Calculated properties

Within MACE-MPA-0 (machine-learned potential), cubic NbPt in #221 (remark: without LO-TO splitting) is found to have a highest zone-center phonon frequency of 25 cm-1.

Sn7SSe5Te in R3m was studied in PET-OMAD-S (machine-learned potential), where its lowest optical phonon at the zone centre (negative if imaginary) equals 20.23 cm⁻¹.

Within PBEsol, rhombohedral Hf5C4O in #166 is found to have a bulk modulus of 236 GPa.

Hf2ZrCo in Cmc21 (-1.6% uniaxial strain along [100]) was studied in r2SCAN, where its density of states within about 0.2 eV of the Fermi level equals 1.137 states/eV per atom, its energy relative to the unstrained cell equals 1.432 meV/atom and its uniaxial stress, positive in tension equals -1.801 GPa.

trigonal Fe9Al2In in #164 was studied in PBEsol, where its volume equals 12.2 Å³/atom.

CuBiO2 in P63/mmc was studied in N12-SX, where its calculated band gap equals 1.72 eV.

Within r2SCAN, trigonal LaScAl2O6 in #164 (+0.5% [11-20] uniaxial strain) is found to have a lattice constant a of 3.449 Å, a lattice constant c of 11.48 Å, a density of 4.674 g/cm³, a mean distance to the nearest neighbour of 1.929 Å, a shortest distance from Sc to its first shell of neighbours of 2.180 Å and a longest distance from Sc to its first shell of neighbours of 2.189 Å.

Within r2SCAN+D3(BJ)-ATM, hexagonal Ti2VRuN4 in #187 is found to have a formation energy of -1.01 eV/atom.